First-principles data

We ran DFT (r2SCAN) on Ta2CaNa2O7 [I4/mmm] and found that its D_calc is 5.91 g/cm^3, its decomposition energy ΔE_d (compound minus competing phases) is 54 meV atom⁻¹ and its cohesive energy (E_coh) is 6.26 eV per atom.